Simulation summary

slab model of the orthorhombic Pca21 HfO2 (001) surface (free-standing, 6 cation layers), polar axis [001], (1×2) surface cell of 52 Å² with 3 × (OH⁻ adsorbed on the P+ surface, H⁺ on the P− surface) by LDA on r2SCAN+rVV10 geometries (remark: not checked against measurements; includes the effect of the field from its faces' net charge; rough, as the bare film leaves this phase) => total-energy change per pair of compensating surface charges, relative to the bare film, with H2O consumed (negative if favored) -2.089 eV
a free-standing (011) film of 8 cation layers cut from polar orthorhombic (Pca21) Hf0.5Zr0.5O2, polar axis c, Hf and Zr in alternate planes, with 1 × (O replaced by N on the positive face and H⁺ added on the negative face) per 37 Å² cell by HSE06 on r2SCAN+rVV10 geometries (remark: not checked against measurements; rough, as the bare film leaves this phase) => reaction energy ΔEr of the bare film with NH3, releasing H2O, per pair of charges placed on the faces (negative if exothermic) 2.318 eV